| formula | space group | case | functional | remark | result |
|---|---|---|---|---|---|
| rhombohedral Hf2 Pt1 Se6 | R-3, No. 148 | at the lattice parameters of Hf2ZrSe6 | MS-B86bl | - | calculated smallest direct gap 1.246 eV |
| KCuH2 | C2/m | +1% uniaxial strain along [001] | r2SCAN | without LO-TO splitting | highest zone-center phonon frequency 1387 cm⁻¹ |
| orthorhombic Hf1 Pt3 Sn3 Zr2 | Amm2, No. 38 | - | PET-OMAD-S (machine-learned potential) | - | formation energy -0.85 eV per atom |
| cubic Al1 Ru1 Sc2 | Fm-3m, No. 225 | - | HSE06 | - | formation energy -0.65 eV per atom |
| hexagonal Se1 Ti2 | P6_3/mmc, No. 194 | biaxially strained by -3.6% in the (0001) plane, cell otherwise fixed | SevenNet-l3i5 (machine-learned potential) | - | energy relative to the unstrained cell 41.49 meV/atom; mean in-plane stress, positive in tension -11.15 GPa |
| cubic As1 Au1 Ca2 | Fm-3m, No. 225 | - | mTASK | - | calculated smallest direct gap 1.210 eV |
| Nb3Fe3Ni3InGa2 | Imm2 | - | r2SCAN+rVV10 | - | volume 13.6 Å³ per atom |
| monoclinic Ga1 In1 Se2 | C2/c, No. 15 | - | LDA | doubtful | formation energy -0.50 eV per atom |